Computed values

Q: What does DFT (r2SCAN) give for Au$_{2}$Cu$_{2}$SnSb [I4mm, No. 107] (ε$_{biax}$ = +1% in the (001) plane)?
A: The strain perpendicular to the (001) plane is -1.087 %.

Q: What does rVV10 give for InSnSe$_{3}$ [P$\bar{3}$1m, No. 162] (remark: without LO-TO splitting)?
A: The highest-frequency Γ mode without LO–TO splitting is 216 cm-1.